crystal	space group	functional	result
monoclinic Rb3NaSi4	P2_1/c, no. 14	r2SCAN	average Rb Bader charge 0.74 e; average Na Bader charge 0.80 e; average Si Bader charge -0.76 e
wurtzite-kesterite CZSiS	-	r2SCAN	average Cu Bader charge 0.54 e; average Zn Bader charge 0.97 e; average Si Bader charge 2.63 e; average S Bader charge -1.17 e